DFT results

Q: What does DFT (r2SCAN) give for B5 Eu2 Os3 (space group C2, No. 5)?
A: The formation energy is -0.47 eV/atom.

Task: estimate the DFT (r2SCAN) result for Sc2Mo (space group I4/mmm).
Answer: formation energy 0.21 eV/atom

Task: estimate the DFT (r2SCAN) result for Be1 Cu1 (space group Pm-3m, No. 221).
Answer: formation energy -0.12 eV/atom

Task: estimate the hybrid DFT (HSE06) result for triphosphorus pentanitride (space group Imm2, No. 44).
Answer: formation energy -0.09 eV/atom
Experiment gives P3N5 (phase not stated) a formation enthalpy of -71.4 kcal/mol (298 K).

Task: estimate the r2SCAN+rVV10 result for K2ThF6 (space group P-62m).
Answer: formation energy -3.93 eV/atom

Q: What does r2SCAN+rVV10 give for Mg1 O4 Pb1 Te1 (space group Pnma, No. 62)?
A: The formation energy is -1.72 eV/atom.

Task: estimate the DFT (r2SCAN) result for Ac1 Ni1 Sn1 (space group Pnma, No. 62).
Answer: formation energy -0.53 eV/atom

Task: estimate the DFT (r2SCAN) result for KYO(CO3) (space group P-6m2).
Answer: formation energy -2.50 eV/atom